Simulation summary

| Crystal | Space group | System | Theory | Remark | Electron effective mass [m_e] |
|---|---|---|---|---|---|
| ordered In₀.₅Ga₀.₂₅Al₀.₂₅As₀.₅P₀.₅ | Pmm2 | 2/2 superlattice | DFT (LDA) | - | 0.07 |
| LiSbS₃ | R3c | - | DFT-PBEsol | - | 0.54 |
| Sr₂Ca₂As₂O | Cmm2 | 2/2 superlattice | DFT-PBEsol | - | 0.26 |
| MgZnTe2 | P-4m2 | - | DFT-PBE | - | 0.14 |
| InGaAl2P4 | P-4m2 | 1 + 1 superlattice | PBEsol+SOC | doubtful | 0.32 |
| Mg2TlInH6 | P4/mmm | 2 + 2 superlattice | DFT-PBE | doubtful: the gap is so narrow that the bands may be inverted | 0.25 |
| zirconium chloride (ZrCl₄) | P2/c | - | PBE+D3(BJ) | doubtful | 3.20 |
| MgCdHg4Se6 | C2 | 1 + 1 superlattice | DFT-PBEsol | - | 0.56 |
| CsSnICl2 | P4/mmm | - | DFT-PBE | - | 0.10 |
| ordered Ge₀.₅Sn₀.₂₅Si₀.₂₅O₂ | P1 | 1/1 superlattice | DFT-PBE | - | 0.52 |
| WMoSe2S2 | P-6m2 | 2 + 2 superlattice | GFN1-xTB (tight binding) | doubtful: it relaxed to a cell whose proportions differ from the given one's by over 8% | 0.83 |
| Sc₂In₂AlGaN₆ | Pmm2 | 1/1 superlattice | DFT-PBE | - | 0.17 |